Simulation summary

Crystal  Symmetry  observed  Functional  Remark  ΔH_f [eV per atom]
Fe4RhGa5  P4/mmm  -  OFR2  doubtful: it includes the strain energy of another functional's geometry  -0.16
SnTiVN4  Cmc2_1  -  PET-OMat-S (machine-learned potential)  -  -0.54
Fe3Se4 (triiron tetraselenide)  P6_3/m  Fe3Se4 (C2/m): formation enthalpy = -212.2 kJ/mol  PET-OMat-S (machine-learned potential)  -  -0.17
MgLa2Cu3Al4  P-4m2  -  LDA  -  -0.32